formula, symmetry, method, formation energy [eV per atom]
SrLaFeTcO6, "P4/mmm, tetragonal", r²SCAN+U, -2.65
Eu3Cu2Se4, "C2/m, monoclinic", DFT (r2SCAN), -1.52
Np3Si, "I4/mmm, tetragonal", DFT (r2SCAN), -0.25
NaHg4SbTe3, "R3, rhombohedral", r²SCAN+rVV10, -0.25
Ba3SrLa4V8O24, "P4/mmm, tetragonal", DFT (r2SCAN), -3.17
Na2CuCoF6, "P21/c, monoclinic", hybrid DFT (HSE06), -2.47
BaMg2O3, "Immm, orthorhombic", DFT (r2SCAN), -2.85
Nb2MoZn6, I4/mmm, DFT (r2SCAN), -0.04